| crystal | symmetry | case | method | result | measured |
|---|---|---|---|---|---|
| CuPt$_{3}$CrS$_{5}$ (copper platinum chromium sulfide) | Imm2 | - | r²SCAN+rVV10 | density ρ 7.76 g/cm³; energy relative to the most stable decomposition products 144 meV/atom; cohesive energy of the solid 4.65 eV per atom; D(E$_{F}$) 0.19 per eV per atom | - |
| SnGeC | P-3 | - | DFT-r2SCAN | density ρ 5.05 g/cm³; energy relative to the most stable decomposition products 48 meV/atom; cohesive energy of the solid 4.87 eV per atom; D(E$_{F}$) 0.04 per eV per atom | - |
| AgAlO$_{2}$ (silver aluminum oxide) | Fmmm | - | DFT-r2SCAN | density ρ 4.57 g/cm³; energy relative to the most stable decomposition products 195 meV/atom; cohesive energy of the solid 5.02 eV per atom | - |
| La$_{3}$LuO$_{6}$ (lanthanum lutetium oxide) | R-3 | - | DFT-r2SCAN | density ρ 6.64 g/cm³; energy relative to the most stable decomposition products 9 meV/atom; cohesive energy of the solid 7.04 eV per atom | - |
| Mn$_{2}$Fe$_{2}$O$_{5}$ (manganese iron oxide) | P3m1 | - | r²SCAN+U+rVV10 | density ρ 4.85 g/cm³; energy relative to the most stable decomposition products 93 meV/atom | - |
| BeMgB$_{4}$C$_{4}$ | Cm | - | r²SCAN+rVV10 | density ρ 2.41 g/cm³; energy relative to the most stable decomposition products 38 meV/atom; cohesive energy of the solid 6.33 eV per atom | - |
| Zn2Ni2O3(O2) | R-3m | - | r²SCAN+U | density ρ 6.31 g/cm³; energy relative to the most stable decomposition products 141 meV/atom | - |
| KBa5Hf4RuTcO18 | P2/m | - | DFT-HSE06 | density ρ 7.71 g/cm³; energy relative to the most stable decomposition products 11 meV/atom | - |
| Sb$_{2}$SiS$_{5}$ | P2$_{1}$2$_{1}$2 | - | r²SCAN+rVV10 | density ρ 3.40 g/cm³; cohesive energy of the solid 3.68 eV per atom | - |
| CaGa | Cmcm | no spin | DFT-r2SCAN | density ρ 3.54 g/cm³; cohesive energy of the solid 3.00 eV per atom; D(E$_{F}$) 0.444 per eV per atom | - |
| intermetallic Cr$_{2}$SnBi | P-6m2 | - | r²SCAN+rVV10 | density ρ 8.17 g/cm³; cohesive energy of the solid 3.25 eV per atom; D(E$_{F}$) 0.443 per eV per atom | - |
| HgGe$_{2}$Bi$_{2}$ | P2$_{1}$/m | - | r²SCAN+rVV10 | density ρ 8.83 g/cm³; energy relative to the most stable decomposition products 50 meV/atom; cohesive energy of the solid 2.74 eV per atom; D(E$_{F}$) 0.18 per eV per atom | - |
| BaLa$_{2}$MnO$_{6}$ (barium lanthanum manganese oxide) | Immm | - | r²SCAN+U | density ρ 6.08 g/cm³; energy relative to the most stable decomposition products 80 meV/atom | - |
| Sr$_{3}$RuSb$_{3}$ (strontium ruthenium antimonide) | C2/m | - | DFT-r2SCAN | density ρ 5.13 g/cm³; energy relative to the most stable decomposition products 94 meV/atom; cohesive energy of the solid 3.67 eV per atom; D(E$_{F}$) 0.31 per eV per atom | - |
| Sr$_{2}$YF$_{7}$ (strontium yttrium fluoride) | P1 | - | DFT-r2SCAN | density ρ 4.70 g/cm³; energy relative to the most stable decomposition products 1 meV/atom; cohesive energy of the solid 5.74 eV per atom | - |
| AgZrO3 | P21 | - | DFT-r2SCAN | density ρ 6.52 g/cm³ | - |
| Fe21Ga7O40 | C2 | - | r²SCAN+U | density ρ 5.22 g/cm³; energy relative to the most stable decomposition products 27 meV/atom | - |
| MgIrO3 | R-3 | - | DFT-r2SCAN | density ρ 8.26 g/cm³; cohesive energy of the solid 5.09 eV per atom; D(E$_{F}$) 0.226 per eV per atom | - |
| intermetallic LaAg$_{5}$In$_{2}$ | P1 | - | DFT-r2SCAN | density ρ 8.86 g/cm³; energy relative to the most stable decomposition products 13 meV/atom; cohesive energy of the solid 3.13 eV per atom; D(E$_{F}$) 0.42 per eV per atom | - |
| GaNbMoO$_{7}$ (gallium niobium molybdenum oxide) | P2$_{1}$/c | - | r²SCAN+rVV10 | density ρ 5.52 g/cm³; energy relative to the most stable decomposition products 62 meV/atom; cohesive energy of the solid 5.93 eV per atom | - |
| ordered Sc$_{0.5}$In$_{0.5}$N | P2/m | - | DFT-r2SCAN | density ρ 5.82 g/cm³; energy relative to the most stable decomposition products 144 meV/atom; cohesive energy of the solid 5.00 eV per atom | - |
| La2O3 | R-3c | - | DFT-r2SCAN | density ρ 6.14 g/cm³; energy relative to the most stable decomposition products 51 meV/atom; cohesive energy of the solid 6.91 eV per atom | La2O3 (P-3m1): cohesive energy 7.04 eV per atom; La2O3 (hexagonal, P-3m1): density 6.51 g/cm³ (X-ray) |
| CuAuTa$_{2}$Se$_{5}$ (copper gold tantalum selenide) | Pm | - | r²SCAN+rVV10 | density ρ 8.69 g/cm³; energy relative to the most stable decomposition products 51 meV/atom; cohesive energy of the solid 4.89 eV per atom; D(E$_{F}$) 0.21 per eV per atom | - |
| ordered Rb$_{0.5}$K$_{1.5}$NaAlH$_{6}$ | P-4m2 | - | DFT-r2SCAN | density ρ 1.96 g/cm³; energy relative to the most stable decomposition products 1 meV/atom; cohesive energy of the solid 2.37 eV per atom | - |
| Rh2O3 | R-3c | no spin | r²SCAN+U | density ρ 7.97 g/cm³ | Rh2O3 (hexagonal, R-3c): density 8.2 g/cm³ (298 K) |
| Rb3PbO | R-3m | - | r²SCAN+rVV10 | density ρ 5.05 g/cm³; energy relative to the most stable decomposition products 96 meV/atom; cohesive energy of the solid 2.40 eV per atom; D(E$_{F}$) 0.05 per eV per atom | - |
| InTaO2 | R-3 | - | DFT-r2SCAN | density ρ 7.92 g/cm³; energy relative to the most stable decomposition products 381 meV/atom; cohesive energy of the solid 5.80 eV per atom; D(E$_{F}$) 0.11 per eV per atom | - |
| wurtsalt ZnZrN2 | P3m1 | - | DFT-r2SCAN | density ρ 6.24 g/cm³; energy relative to the most stable decomposition products -57 meV/atom; cohesive energy of the solid 5.31 eV per atom | - |
| NbCO4 | Cmm2 | - | r²SCAN+rVV10 | density ρ 2.94 g/cm³; energy relative to the most stable decomposition products 160 meV/atom; cohesive energy of the solid 6.38 eV per atom | - |
| BaTa$_{2}$Se$_{4}$ (barium tantalum selenide) | Pmm2 | - | r²SCAN+rVV10 | density ρ 7.83 g/cm³; energy relative to the most stable decomposition products 32 meV/atom; cohesive energy of the solid 5.56 eV per atom | - |
| intermetallic CrRhPt$_{2}$ | P4/mmm | - | DFT-r2SCAN | density ρ 15.79 g/cm³; cohesive energy of the solid 5.36 eV per atom; D(E$_{F}$) 1.14 per eV per atom | - |
| SnNb$_{2}$O$_{5}$ (tin niobium oxide) | Pmmm | - | r²SCAN+rVV10 | density ρ 6.88 g/cm³; energy relative to the most stable decomposition products 294 meV/atom; cohesive energy of the solid 6.18 eV per atom; D(E$_{F}$) 0.16 per eV per atom | - |